r2SCAN+rVV10 predicts that the TiSi2(010) [Cmcm]/Al(100) interface has an interfacial work of separation of 2.78 J m-2, a shortest nearest-neighbor distance across the interface of 2.65 Å and a contact potential difference of -0.555 eV. r2SCAN+rVV10 predicts that the Zr2Si(001)/ZrN(100) interface has an interfacial work of separation of 3.18 J m-2, a shortest nearest-neighbor distance across the interface of 2.26 Å and a contact potential difference of 2.04 eV. r2SCAN+rVV10 predicts that RuAl(110) bonded to Mo2C(111) has an interfacial work of separation of 3.60 J m-2, a work of adhesion Wad (at most 2γ_metal) of 3.60 J m-2, a Young's contact angle of 70.5 deg and a metal–substrate distance of 1.66 Å. r2SCAN+rVV10 predicts that F-43m CdTe(110) on R-3m Ca2PI(10-14) has an interfacial work of separation of 0.548 J m-2, a shortest nearest-neighbor distance across the interface of 2.59 Å and an interfacial dipole of 1.03 eV. r2SCAN+rVV10 gives the TiO2(100) [P42/mnm]/Cs2HgO2(001) interface an interfacial work of separation of 0.310 J m-2, a shortest nearest-neighbor distance across the interface of 3.24 Å and an interfacial dipole of 2.49 eV. r2SCAN+rVV10 predicts that the MnBi(10-10)/Al4C3(0001) interface (remark: this method failed a lab check: work of separation) has an interfacial work of separation of 0.409 J m-2. r2SCAN+rVV10 predicts that the LaRh2(100)/HoTe(100) interface has an interfacial work of separation of 2.20 J m-2, a shortest nearest-neighbor distance across the interface of 2.51 Å and a contact potential difference of 0.617 eV. r2SCAN+rVV10 predicts that the BaZrO3(100)/LaP(100) interface has an interfacial work of separation of 1.91 J m-2, a shortest nearest-neighbor distance across the interface of 2.61 Å and an interfacial dipole of -0.923 eV. r2SCAN+rVV10 predicts that the LaYO3(001)/BaPdS2(110) interface has an interfacial work of separation of 0.992 J m-2, a shortest nearest-neighbor distance across the interface of 2.47 Å and an interfacial dipole of 0.488 eV. r2SCAN+rVV10 predicts that the MoP2(010)/GdVO4(110) interface (remark: this method failed a lab check: work of separation) has an interfacial work of separation of 0.805 J m-2. r2SCAN+rVV10 predicts that the KPrS2(10-14)/CuInSe2(110) interface has an interfacial work of separation of 0.546 J m-2, a shortest nearest-neighbor distance across the interface of 2.20 Å and an interfacial dipole of -1.25 eV. r2SCAN+rVV10 predicts that In(101) bonded to Ti-terminated Ti2AlN(0001) has an interfacial work of separation of 3.00 J m-2, a work of adhesion Wad (at most 2γ_metal) of 1.03 J m-2, a Young's contact angle of 0 deg and a metal–substrate distance of 2.33 Å.